(0001)-oriented wurtzite Al$_{0.67}$Sc$_{0.33}$N between short-circuited hafnium-terminated HfN(111) electrodes, t = 8 cation layers, cation-ordered alloy (minority species in zigzag chains), HfN (B1) strained to lattice-match the film, abrupt monodomain model, P directed toward this interface by r2SCAN+rVV10 (remark: not checked against measurements) → areal density of contacts from the film's N to the electrode's Hf 10.9 per nm², shortest length of contacts from the film's N to the electrode's Hf 2.74 Å, mean length of contacts from the film's N to the electrode's Hf 2.78 Å, areal density of contacts from the film's Al to the electrode's Hf 21.7 per nm², shortest length of contacts from the film's Al to the electrode's Hf 2.91 Å, mean length of contacts from the film's Al to the electrode's Hf 2.92 Å